- Ge: the Ge(001) surface with 3 O and 1 P added, structure 2a9f49: DFT-r2SCAN energy from the start -0.49 eV
- Ge6Nb5Ti5 (space group P-6, hexagonal): DFT-PBEsol energy of formation -0.62 eV/atom
- Se4Tl2Zn (space group P1, triclinic): DFT-HSE06 calculated band gap 1.23 eV
- Cs2Pb5Pt3 (space group P6/mmm, hexagonal): DFT-r2SCAN net moment 0.00 μB/atom
- PbSe3 (space group I4/mcm, tetragonal), (103) surface: r²SCAN+rVV10 work function 4.69 eV
- AlLiTe2 (space group I-42d, tetragonal), Sb_Te: the study of a defect (r²SCAN, against HSE06's band edges) defect's formation energy in mid-gap, under the growth that favours it 0.98 eV
- O2Ti (space group Pmmn, orthorhombic): HSE06+D3 net moment 0.00 μB/atom
- B-O5Ta2 (space group C2/c, monoclinic), V_O^×, oxygen-rich environment: DFT-r2SCAN defect formation energy 6.63 eV
- AlGeY2 (space group Amm2, orthorhombic), (111) surface: DFT-PBE surface energy 1.09 J/m2
- Cu2O4SiTl2 (space group C2/c, monoclinic): DFT-HSE06 calculated band gap 2.76 eV
- AuKS (space group Cmcm, orthorhombic): r²SCAN+rVV10 energy of formation -0.84 eV/atom
- I2Pb (space group P4/nmm, tetragonal): r²SCAN+rVV10 net moment 0.00 μB/atom
- Au2Yb (space group I4/mmm, tetragonal), (110) surface: r²SCAN+rVV10 work function 3.51 eV
- lithium-doped CuI with a dopant concentration of 10^15 cm⁻³, grown at 150 °C and anion share 0.85: HSE (33% exact exchange) with PBEsol spin-orbit shift acceptor level 0.150 eV
- L12 Pt3Y: DFT-r2SCAN density 16.28 g/cm³, cohesive energy 6.33 eV/atom, states at Fermi level 0.718 per eV per atom
- Ca2NiPd (space group Fm-3m, cubic): r²SCAN+rVV10 volume 20.3 Å³/atom
- CsRuGe (space group P4/nmm): DFT-PBE volume 39.3 Å³/atom
- PrBS3 (space group Pna21), (100) surface: DFT-r2SCAN (remark: 4f levels left out) ionization energy 5.75 eV
- DyS3Sc (space group Pnma, orthorhombic), (121) surface, different surface termination: DFT-r2SCAN surface energy 0.82 J/m2
- scheelite-type AsBiO4: r²SCAN+D4 holes' least distance to the next band, among the states near their edge 0.26 eV, hole mass in the lightest direction 1.17 mₑ, hole mass in the heaviest direction 1.49 mₑ, holes' distance to the next band at their edge 0.54 eV
- BiBr3 (space group C2/m): DD-r²SCANH with spin-orbit coupling calculated band gap 3.15 eV
- GeNiPt (space group P4/nmm, tetragonal): DFT-r2SCAN energy of formation -0.28 eV/atom
- B4C5Ce8N3 (space group Cm, monoclinic): r²SCAN+rVV10 energy of formation -0.85 eV/atom
- LiNaS2Zn (space group P3m1, trigonal): DFT-r2SCAN energy of formation -1.26 eV/atom
- HgPPd5 (space group P4/mmm, tetragonal): DFT-r2SCAN calculated band gap 0.00 eV
- AuCaPb (space group Pnma, orthorhombic), (111) surface: DFT-r2SCAN work function 3.50 eV
- Si: the Si(001) surface with 1 N and 3 O added, structure fca786: PBEsol energy from the start -4.55 eV
- CdCeNi4 (space group F-43m, cubic): DFT-r2SCAN energy of formation -0.31 eV/atom
- IrSbSc (space group Pnma, orthorhombic): DFT-r2SCAN net moment 0.00 μB/atom
- Be2MgN2 (space group Pnma, orthorhombic): r²SCAN+rVV10 energy of formation -1.08 eV/atom
- EuF3 (space group P63/m, hexagonal): DFT-r2SCAN calculated band gap 0.75 eV
- CsCl-type PtSc, (211) surface: r²SCAN+rVV10 surface energy 1.66 J/m2